Simulation summary

Calculations on RhPtZn4 in C2/m with r²SCAN yield an interband imaginary permittivity ε″ at 0.5 eV of 28, an interband imaginary permittivity ε″ at 0.75 eV of 19, an interband imaginary permittivity ε″ at 1 eV of 17, an interband imaginary permittivity ε″ at 1.25 eV of 18, an interband imaginary permittivity ε″ at 1.5 eV of 15 and an interband imaginary permittivity ε″ at 2 eV of 14.

With r²SCAN, we obtain for Ca5Al2 in R-3m an interband imaginary permittivity ε″ at 3 eV of 6.0 and an interband imaginary permittivity ε″ at 5 eV of 3.2.

With r²SCAN, we obtain for Sr2LaY in P4mm an interband imaginary permittivity ε″ at 3 eV of 4.6 and an interband imaginary permittivity ε″ at 5 eV of 1.9.

Calculations on LaAgAl3 in Cmcm with r²SCAN yield an interband imaginary permittivity ε″ at 3 eV of 16 and an interband imaginary permittivity ε″ at 5 eV of 7.4.

With r²SCAN, we obtain for Zr4NS in I41md an interband imaginary permittivity ε″ at 3 eV of 14 and an interband imaginary permittivity ε″ at 5 eV of 7.0.

With r²SCAN, we obtain for Zr6AlC4 in Cmcm an interband imaginary permittivity ε″ at 3 eV of 13 and an interband imaginary permittivity ε″ at 5 eV of 8.8.

Calculations on RhPdZnIn in Pmmm with r²SCAN yield an interband imaginary permittivity ε″ at 3 eV of 9.4 and an interband imaginary permittivity ε″ at 5 eV of 6.7.

With r²SCAN, we obtain for CaCuN in P4/mmm an interband imaginary permittivity ε″ at 0.5 eV of 6.3, an interband imaginary permittivity ε″ at 0.75 eV of 6.9, an interband imaginary permittivity ε″ at 1 eV of 6.0, an interband imaginary permittivity ε″ at 1.25 eV of 6.1, an interband imaginary permittivity ε″ at 1.5 eV of 6.3 and an interband imaginary permittivity ε″ at 2 eV of 4.7.